Computed values

## BaCdSiSe4 (Ama2)
HSE06 results
calculated least direct gap: 3.04 eV
calculated band gap with spin-orbit coupling: 3.01 eV